## α-aluminium oxide, Ge_Al defect, net charge -1 e
HSE06 (partly with r2SCAN force constants) + T-matrix results
remark: not checked against measurements; the defect's scattering is probably a little low; a charged defect's resonance can depend on the cell's size
lowest resonant phonon-scattering frequency (sharp or broad, from the scattering phase shifts): 4.0 THz

## zincblende aluminium phosphide, C_P defect, net charge -1 e
HSE06 (partly with r2SCAN force constants) + T-matrix results
remark: not checked against measurements; the defect's scattering is probably a little low; a charged defect's resonance can depend on the cell's size
lowest resonant phonon-scattering frequency (sharp or broad, from the scattering phase shifts): 6.6 THz

## zincblende silicon carbide, Pd_C defect, net charge +2 e
r2SCAN + T-matrix results
remark: not checked against measurements; the defect's scattering is probably a little low; a charged defect's resonance can depend on the cell's size
lowest resonant phonon-scattering frequency (sharp or broad, from the scattering phase shifts): 2.7 THz

## BN (F-43m), Ti on B's site, charge +1
PBEsol (partly with r2SCAN force constants) + T-matrix results
remark: not checked against measurements; the defect's scattering is probably a little low; a charged defect's resonance can depend on the cell's size; from a small supercell, whose images affect the defect strongly
lowest resonant phonon-scattering frequency (sharp or broad, from the scattering phase shifts): 6.5 THz

## bixbyite indium sesquioxide (No. 206), B_In defect, In site of C2 symmetry, charge state +3, 1 unpaired electrons, B displaced off the site
r2SCAN + T-matrix results
remark: not checked against measurements; the defect's scattering is probably a little low; a charged defect's resonance can depend on the cell's size; leaves out scattering by the defect's spin or reorientation
lowest resonant phonon-scattering frequency (sharp or broad, from the scattering phase shifts): 2.9 THz

## silicon, Te_Si defect, defect charge +1, spin magnetic moment 1 μB
r2SCAN + T-matrix results
remark: not checked against measurements; leaves out scattering by the defect's spin or reorientation; sensitive to a small gap between the defect's levels
lowest resonant phonon-scattering frequency (sharp or broad, from the scattering phase shifts): 2.4 THz

## C (Fd-3m), Al on C's site, charge +1, 2 unpaired electrons
HSE06 (partly with r2SCAN force constants) + T-matrix results
remark: not checked against measurements; leaves out scattering by the defect's spin or reorientation; rough, as its spin state depends on the k-points
lowest resonant phonon-scattering frequency (sharp or broad, from the scattering phase shifts): 10 THz

## zinc(II) oxide, Mo_Zn defect, net charge +4 e
HSE06 (partly with r2SCAN force constants) + T-matrix results
remark: not checked against measurements; the defect's scattering is probably a little low; a charged defect's resonance can depend on the cell's size; the change in the bonds probably reaches beyond the atoms calculated; rough, as an atom is too loosely held to be harmonic
lowest resonant phonon-scattering frequency (sharp or broad, from the scattering phase shifts): 1.4 THz

## zincblende Ge0.5Si0.5 (No. 216), Ir_Si defect, ordered structure, +1 charge state
PBEsol (partly with r2SCAN force constants) + T-matrix results
remark: not checked against measurements; from a small supercell, whose images affect the defect strongly; the real, disordered material conducts heat much less well
lowest resonant phonon-scattering frequency (sharp or broad, from the scattering phase shifts): 1.8 THz

## gallium(III) nitride, P_i defect, neutral charge state with 1 unpaired electron
PBEsol (partly with r2SCAN force constants) + T-matrix results
remark: not checked against measurements; leaves out scattering by the defect's spin or reorientation; from a small supercell, whose images affect the defect strongly
lowest resonant phonon-scattering frequency (sharp or broad, from the scattering phase shifts): 3.1 THz

## germanium, Zr_Ge defect, neutral charge state, relaxed off-site Zr configuration
PBEsol (partly with r2SCAN force constants) + T-matrix results
remark: not checked against measurements; from a small supercell, whose images affect the defect strongly; the host's gap nearly or wholly closes in this functional
lowest resonant phonon-scattering frequency (sharp or broad, from the scattering phase shifts): 1.6 THz

## magnesia, N_O defect, neutral charge state with 1 unpaired electron
r2SCAN + T-matrix results
remark: not checked against measurements; leaves out scattering by the defect's spin or reorientation; the change in the bonds probably reaches beyond the atoms calculated
lowest resonant phonon-scattering frequency (sharp or broad, from the scattering phase shifts): 11 THz